Calculated properties

## isolated Mo adatom on a pseudomorphic Cu monolayer on Rh(111)
RPBE results
remark: not checked against measurements; the adatom is metastable, as it's lower once it enters or rearranges the surface; it may sink or react before it hops; it's partly embedded in the top layer; the added element's arrangement is assumed
hopping barrier along the easiest diffusion direction: 0.601 eV
activation barrier for atomic exchange between the adatom and the surface layer: 0.009 eV

## Si, boron–vacancy pair (B_Si–V_Si), charge 0, spin 1/2, about Cs symmetry, nucleus: Si with 4 Si at 2.35 to 2.36 Å, 3.81 Å from the atom with the most spin, mean of 2 alike
PBEsol on HSE06 geometries results
remark: the isotropic part lacks core polarization
isotropic ²⁹Si hyperfine parameter A_iso: -23.5 MHz
²⁹Si anisotropic hyperfine parameter b (with A∥ = a + 2b): -3.76 MHz

## gas-phase negative ion formation via e⁻ + AlF2Br → AlFBr + F⁻
r²SCAN-D4//ωB97X-D3(BJ) results
remark: not checked against measurements
Eth (thermochemical, 0 K): 3.15 eV

## methylated a-SiO2 slab modeling SiOCH, bearing 2.8 Si-CH3 groups and 1.4 OH groups per nm², RuO4 adsorbed on a full inhibitor layer of butyl(dimethylamino)dimethylsilane (bound by SiMe2(nBu)(NMe2) + H* → SiC6H15* + C2H7N; 0.7 per nm²), in-plane cell area 1.45 nm²
transition-state theory on r²SCAN+rVV10 results
remark: not checked against measurements; one patch of a glass that a learned potential made; the slab may have a lower form; with estimated vibrations
Arrhenius activation energy of molecular desorption at 250 °C: 0.40 eV
log10 of the attempt frequency for molecular desorption in s⁻¹ at 250 °C: 15.4
log10 k_des (k_des in s⁻¹) for desorption of the intact molecule at 150 °C: 10.6
log10 k_des (k_des in s⁻¹) for desorption of the intact molecule at 250 °C: 11.5
log10 k_des (k_des in s⁻¹) for desorption of the intact molecule at 350 °C: 12.1

## the gas-phase dissociation [(ZnCl2)2]⁺ → ZnCl2⁺ + ZnCl2
ωB97M-V//ωB97X-D3(BJ) results
remark: not checked against measurements
0 K dissociation energy: 1.51 eV

## Ti2/Al(111), most stable flat-lying geometry
r²SCAN+rVV10 results
shortest Ti-Ti distance in the cluster: 2.35 angstrom
distance to the nearest surface Al atom: 2.56 angstrom
Hirshfeld-partitioned net spin moment on the supported cluster: 2.0 Bohr magnetons
cluster–support adhesion energy, E_adh (gas-phase cluster fixed in the adsorbed geometry as reference, positive for binding): 5.37 eV

## rhombohedral Sb2Te3 (R-3m), Ge on Sb's site, with the pure elements as reservoirs
HSE06 hybrid DFT results
remark: an unsure finite-size correction; not checked against measurements
ΔHf (EF = E_VBM + Eg/2): -0.08 eV
thermodynamically stable charge state at EF = E_VBM + Eg/2: -1 e
defect formation energy of the -1 charge state for EF at the valence band edge: 0.14 eV

## InGaZnO4 (P2/m, #10), silver dopant on a gallium site (Ag_Ga), Ga and Zn ordered in rows, charge -1, spin 1/2, about Cs symmetry, nucleus: Ga with 5 O at 1.90 to 1.97 Å, 3.08 Å from the atom with the most spin
r²SCAN on HSE06 geometries results
⁶⁹Ga quadrupole coupling constant: -10.7 MHz
N↑ − N↓ in the atom's Voronoi cell: -0.002 electrons

## junction with 4 atomic layers of NaCl-type TiC(001) sandwiched between bcc Mo(110) electrodes, stacking sequence from the bottom, 7:5:7 surface-cell match, coherency strain at most 2%, relative azimuthal rotation of close-packed rows between neighbours 9° then 9°
r2SCAN meta-GGA results
remark: an idealized interface
interlayer distance from the underlying Mo to the TiC: 2.14 angstrom
min. Mo-C interatomic distance, Mo/TiC (bottom interface): 2.09 angstrom
min. Mo-Ti interatomic distance, Mo/TiC (bottom interface): 2.59 angstrom

## HfSiO4 (I41/amd), Al on Si's site, charge 0, spin 1/2, about Cs symmetry, nucleus: Hf with 8 O at 2.05 to 2.29 Å, 2.2 Å from the atom with the most spin
PBEsol on HSE06 geometries results
remark: a lower, rearranged state exists
N↑ − N↓ in the atom's Voronoi cell: -0.007 electrons

## hydroxylated m-ZrO2(-111) slab carrying 4.5 bridging OH per nm², reaction O-H* + MoO2Cl2 → O-MoO2Cl* + HCl at a full inhibitor layer of bis(dimethylamino)dimethylsilane (bound by SiMe2(NMe2)2 + H* → SiC4H12N* + C2H7N; 2.3 per nm²), less one molecule per cell,, in-plane cell area 1.33 nm²
HSE06-D3(BJ)//r²SCAN+rVV10 results
remark: not checked against measurements
reaction energy with the products still adsorbed, referenced to the separated reactants: -2.70 eV
energy of the separated products relative to the separated reactants: -2.27 eV

## an isolated pair of neutral P and V atoms, lowest electronic state found, head-on collision, by centre-of-mass energy
scalar-relativistic Hartree-Fock results
remark: not checked against measurements
minimum internuclear distance at a collision energy of 1000 eV: 0.4513 angstrom
minimum internuclear distance at a collision energy of 3000 eV: 0.2957 angstrom

## Si-C cleavage by OH⁻(aq) in Si(OH)3-CH2Si(OH)3 (cluster model for SiC or SiCO), extra explicit waters: 3, etchant: 1 M, mechanism: associative
LC-ωPBE-D3(BJ)/SMD//B3LYP-D4 results
remark: this method missed its lab check
free energy of the pre-reaction complex with respect to the isolated reactants at 25 °C: -4.2 kJ mol⁻¹
activation free energy ΔG‡ from the isolated reactants to TS1 at 25 °C (H transfer with formation of the Si-O bond): 34.1 kJ mol⁻¹
G_rel of the intermediate (adduct, 25 °C, separated reactants as reference): 20.9 kJ mol⁻¹
relative free energy of TS2 at 25 °C (Si-C cleavage and H transfer, separated reactants taken as zero): 107.0 kJ mol⁻¹
Gibbs free energy of the product complex relative to the separated reactants at 25 °C: -88.1 kJ mol⁻¹

## C2H5 dissociation into CH3 and CH2 on the Ni-terminated (100) surface of δ-Ni2Si (lattice axes b < a < c)
rev-vdW-DF2 results
breaking C–C bond length in the transition state: 2.12 angstrom
TS imaginary mode frequency with a frozen slab (absolute value): 358 cm-1
net Bader charge of the adsorbate at the transition state: -0.70 e
E_ZPE(TS) − E_ZPE(IS): -0.08 eV

## amorphous Al2O3 surface with an OH density of 7.2 nm⁻², reaction SiMe2(NMe2)2 → SiMe2(NMe2)* + NMe2* (SiMe2(NMe2)2 = bis(dimethylamino)dimethylsilane), in-plane cell area 1.11 nm²
ωB97M-V//r²SCAN+rVV10 results
remark: r2SCAN+rVV10 missed its lab check on barriers; one patch of a glass that a learned potential made; other bonds change too; the saddle covers only part of the step; the slab has a lower form
activation energy Ea referenced to the adsorbed state: 1.79 eV
apparent barrier (transition state vs. separated reactants): 0.27 eV

## clean Ru(0001) vs. methylated amorphous SiO2 as a proxy for SiOCH, with Si-CH3 and OH densities of 2.8 and 1.4 nm⁻², initial uptake of (1-ethyl-1,4-cyclohexadiene)(ethylbenzene)ruthenium after the inhibitor 3-hexyne (100 Pa; a full layer wherever it stays), precursor partial pressure 10 Pa
transition-state theory on r²SCAN+rVV10 (no better than guessing on published processes) results
remark: this method missed its lab check on sticking probabilities; first steps on ideal surfaces, not a film's selectivity; one patch of a glass that a learned potential made; the limits are for a further step that takes 1 s or no time; the slab may have a lower form; this approach missed its lab check on selectivity; uptake on Ru(0001) is rough; uptake on SiOCH may be too low
log10 uptake-rate ratio, Ru(0001) over SiOCH, at 150 °C (lower bound): -78.2
log10 uptake-rate ratio, Ru(0001) over SiOCH, at 250 °C (lower bound): -62.9
log10 uptake-rate ratio, Ru(0001) over SiOCH, at 350 °C (lower bound): -52.4
upper end of the range of log10(rate on Ru(0001) / rate on SiOCH) for uptake at 150 °C: -76.2
upper end of the range of log10(rate on Ru(0001) / rate on SiOCH) for uptake at 250 °C: -58.7
upper end of the range of log10(rate on Ru(0001) / rate on SiOCH) for uptake at 350 °C: -47.6